DFT results

Crystal, Symmetry, Case, Functional, Remark, Result
In4Bi3SbS12, Pm, -, DFT (PBEsol), -, v_L (polycrystal) 3.313 km s⁻¹; polycrystalline transverse sound velocity 1.742 km s⁻¹; Θ_D (elastic) 202.4 K
ordered TiSi0.5Ge1.5, "Cm, no. 8", -, hybrid DFT (HSE06), doubtful: it includes the strain energy of another functional's geometry, heat of formation -0.27 eV atom⁻¹
trifluorosilane, "Cmc21, no. 36", under 3 GPa, r2SCAN+D3(BJ), -, volume per atom 11.3 Å3/atom
Al3CaPt, "I4mm, no. 107", -, DFT (PBEsol), -, elastic modulus C33 139.1 GPa; elastic modulus C44 37.75 GPa; isotropically averaged Drude plasma energy 5.752 eV; intraband plasma frequency ω_p (E ∥ ab) 5.763 eV; Drude plasma frequency for light polarized along c 5.730 eV; direction-averaged ρλ 11.74 10⁻¹⁶ Ω m²
AlCNNb3, "P-3m1, no. 164", -, WC, -, calculated band gap E_g 0.00 eV
Be2Si2Bi3Sb, C2, -, HISS+SOC, -, calculated band gap E_g 0.49 eV
MgAg2SiS4, I-42m, -, DFT (r2SCAN), -, hole effective mass m_h* harmonically averaged over directions 1.157 mₑ; modulus of rigidity (Hill average) 18.08 GPa; Hill-averaged Young's modulus 49.58 GPa; elastic modulus C11 80.74 GPa; elastic modulus C12 57.25 GPa
Pt2Zr, "I4/mmm, no. 139", -, hybrid DFT (HSE06), doubtful: it includes the strain energy of another functional's geometry, heat of formation -1.18 eV atom⁻¹
AgCu2PS4, Pmn21, +1.6% uniaxial strain along [010], DFT (PBEsol), doubtful, direction-averaged optical dielectric constant 9.406; static refractive index n(0) averaged over directions 3.067
AlTa4W5, "P4/mmm, no. 123", "ε_biax = +1% in the (001) plane, all other strains zero", EAM (force field), without LO-TO splitting, highest Γ-point phonon frequency 259 cm^-1
InKS, "P21/m, no. 11", +3% equibiaxial strain in (001), OFR2, -, volume per atom 30.1 Å3/atom
Y2HfNbSi2, P-4m2, -, DFT (PBEsol), -, electronic DOS in a window of about ±0.2 eV centered on the Fermi energy 0.919 states/eV per atom; modulus of rigidity (Hill average) 47.84 GPa; Hill-averaged Young's modulus 124.2 GPa; elastic modulus C11 139.6 GPa; elastic modulus C12 106.5 GPa; elastic modulus C13 59.90 GPa
InMgRhTi, "F-43m, no. 216", -, SCAN, -, calculated minimum direct band gap 1.302 eV
V3CrB2, Fmm2, -, PET-OMat-S (machine-learned potential), doubtful: the cell and its end members may not have kept one structure, alloy formation enthalpy from the I4/mcm parent compounds Cr2B and V2B -4.512 meV/atom
Mo4NbPt2Ru, "P-4m2, no. 115", -, DFT (PBEsol), -, heat of formation -0.20 eV atom⁻¹
Al2CTi6, "P4/mmm, no. 123", -, PET-MAD-S 1.6 (machine-learned potential), without LO-TO splitting, highest Γ-point phonon frequency 710 cm^-1
Br6PdSr, "R-3, no. 148", -, hybrid DFT (HSE06), -, calculated minimum direct band gap 1.841 eV
ordered Cd0.5Zn0.5S0.75Te0.25, "R3m, no. 160", -, hybrid DFT (HSE06), -, calculated minimum direct band gap 0.519 eV
ordered CsHgBrI1.5Cl0.5, "Pm, no. 6", -, DFT (r2SCAN), -, volume per atom 45.4 Å3/atom
I2OSr2, "Ibam, no. 72", "ε_biax = +2% in the (100) plane, all other strains zero", DFT (r2SCAN), without LO-TO splitting, highest Γ-point phonon frequency 435 cm^-1
Ba2HfO6Ta, "Fm-3m, no. 225", -, PET-OMAD-S (machine-learned potential), -, v_L (polycrystal) 5.977 km s⁻¹; polycrystalline transverse sound velocity 3.358 km s⁻¹; Θ_D (elastic) 462.6 K
CaCd2Te5Zn2, "R3m, no. 160", uniaxial [0001] strain of -0.75%, r2SCAN+rVV10, -, E_strained − E_unstrained 0.350 meV/atom; uniaxial tensile stress (negative in compression) -0.446 GPa
Al3Cu2Sr, "P6/mmm, no. 191", -, DFT (r2SCAN), -, heat of formation -0.32 eV atom⁻¹
S4Se6Sn4Ti, "P3m1, no. 156", +2.25% equibiaxial strain in (0001), SevenNet-l3i5+D3(BJ) (machine-learned potential), -, wavenumber of the lowest-lying optical phonon at the Brillouin zone centre (negative if imaginary) 13.62 cm^-1